Calculated properties

rhombohedral La2N in R-3m by r2SCAN+rVV10 → position of the reflectivity dip 400 nm, R at the reflectance dip 18 %
hexagonal BaCoO3 by r2SCAN+U → hydrostatic pressure coefficient of the energy gap -31.5 meV/GPa, theoretical band gap volume deformation potential 2.99 eV, theoretical logarithmic volume derivative of the minimum direct bandgap 0.76 eV, normalized volume derivative of the magnetic moment, (V/M)(dM/dV) 0.96, bulk modulus B 94.9 GPa